Calculated properties

[rev-vdW-DF2//r2SCAN+rVV10] CO on GaN(10-10) where each outermost Ga holds one OH and each outermost N holds one H, coverage 1.01 per nm², reacted: CHO2 (with OH from the surface, on Ga) (remark: not checked against measurements; other products may be lower): ΔE_ads, reactive, from the gas phase (exothermic < 0) = -0.36 eV